With LAK on r²SCAN geometries, we obtain for an O atom (bonded to 1 In and 2 Ga; 2.99 Å from the defect) at interstitial H (charge -1; as a hydroxyl; nearest metals Ga at 2.3 Å, Ga at 2.5 Å, In at 2.5 Å, Ga at 2.9 Å and In at 3.0 Å) in amorphous In-Ga oxide (In:Ga = 1:2) (remark: such values missed their lab check; a learned potential made the glass; metals trap two of the electrons, and in HSE06 such forms are almost never as stable as charge +1; includes a lasting rearrangement of the glass) a ¹⁷O NMR quadrupolar coupling parameter C_Q of 4.81 MHz.